Computed values

r2SCAN gives monoclinic Nb₂ZrZnO₈ (No. 3) (at 300 kelvin) a median mean free path of heat-carrying phonons of 13 nm, a median vg of heat-carrying phonons of 2.9 km/s and a median τph (heat carriers) of 4.1 ps.
r2SCAN predicts that CuPt-ordered Ga₀.₅Al₀.₅As (at 300 kelvin) has a median mean free path of heat-carrying phonons of 190 nm, a median vg of heat-carrying phonons of 2.7 km/s and a median τph (heat carriers) of 67 ps.
r²SCAN+U+rVV10 gives trigonal W₃CsCl₉ (No. 147) (at 300 kelvin) a median mean free path of heat-carrying phonons of 21 nm, a median vg of heat-carrying phonons of 1.4 km/s and a median τph (heat carriers) of 14 ps.
r2SCAN gives trigonal CrLiS₂ (No. 164) (at 300 kelvin) a median mean free path of heat-carrying phonons of 21 nm, a median vg of heat-carrying phonons of 3.5 km/s and a median τph (heat carriers) of 6.5 ps.
r2SCAN gives orthorhombic MgCaB₁₄ (No. 74) (at 600 kelvin) a median mean free path of heat-carrying phonons of 35 nm, a median vg of heat-carrying phonons of 5.9 km/s and a median τph (heat carriers) of 4.6 ps.
r²SCAN+U predicts that ZnMn2SnO6 (R3) (at 300 K) has a median mean free path of heat-carrying phonons of 47 nm, a median vg of heat-carrying phonons of 3.4 km/s and a median τph (heat carriers) of 11 ps.
r2SCAN gives NaErO2 (C2/c) (at 300 K) a median mean free path of heat-carrying phonons of 45 nm, a median vg of heat-carrying phonons of 3.0 km/s and a median τph (heat carriers) of 16 ps.
r2SCAN gives monoclinic Ga₄CaO₇ (No. 15) (at 600 kelvin) a median mean free path of heat-carrying phonons of 18 nm, a median vg of heat-carrying phonons of 2.7 km/s and a median τph (heat carriers) of 6.1 ps.